{"formula": "tetragonal strontium titanate", "case": "Ru atom occupying a Ti lattice site (Ru_{Ti}), charge +2, spin 1, about C1 symmetry, nucleus: Ti with 6 O at 1.88 to 2.01 Å, 3.93 Å from the atom with the most spin", "xc": "PBEsol on HSE06 geometries", "remark": "not checked against measurements; some of the distortion may be the host's own", "CQ(⁴⁷Ti) [MHz]": 9.16}